When an O atom (bonded to 1 In, 2 Ga and 1 Zn; 2.74 Å from the defect) at an O vacancy (charge 0; the missing O was bonded to 1 In, 1 Ga and 2 Zn; nearest metals Ga at 1.6 Å, Zn at 1.9 Å, Zn at 2.5 Å, In at 2.5 Å and Ga at 3.5 Å) in amorphous InGaZnO4 (cooled at 3 K/ps) is calculated with DFT (r2SCAN) (remark: such values missed their lab check; a learned potential made the glass), the ¹⁷O QCC (C_Q) is -3.68 MHz and the electric-field-gradient (EFG) asymmetry η is 0.56.